Calculated properties

HSE06 run on hcp Sn in P63/mmc, (0001) surface, 16.0 Å film finished: calculated energy gap = 0.0 eV; vs measured: bulk Sn (α): band gap 0.0 eV (300 K, direct)